| Formula | System | Theory | Remark | Zinc-67 quadrupolar coupling C_Q [MHz] |
|---|---|---|---|---|
| amorphous In-Ga-Zn-O (In:Ga:Zn = 1:4:1) | Zn atom (bonded to 4 O; to 5 O without the defect; 3.83 Å from the defect) at an O vacancy (charge 0; the missing O was bonded to 2 Ga and 1 Zn; nearest metals Ga at 1.6 Å, Zn at 1.7 Å, Ga at 2.2 Å, Ga at 2.6 Å and In at 3.3 Å) | HSE06 on r2SCAN geometries | such values missed their lab check; a learned potential made the glass | 22.0 |